{"compound": "Si in place of one Mo atom 5.0 Å below the Si-terminated tetragonal MoSi2(112) surface", "method": "rev-vdW-DF2", "remark": "this method missed its lab check on pure metals", "substitution energy E_sub (Si on the Mo site, elemental solid reference states) [eV]": 4.03}